{"formula": "C₂GeInSc₄", "sg": "P6̄m2, No. 187", "case": "neutral In-on-Sc antisite (InSc) (site 1 of 2), 32-atom cell, from the pure elements", "xc": "r2SCAN", "E_f [eV]": 2.53}
{"formula": "YbCoIn5", "sg": "P4/mmm", "case": "neutral In-on-Yb antisite, 28-atom cell, from the pure elements", "xc": "r2SCAN", "E_f [eV]": 3.16}